First-principles data

crystal  symmetry  functional  remark  energy of mixing from Sr2AlNbO6 and Sr2AlTaO6 in the P4/mmm structure [meV/atom]
Sr4Al2TaNbO12  I4/mmm  r2SCAN+rVV10  doubtful: it includes the strain energy of another functional's geometry  0.111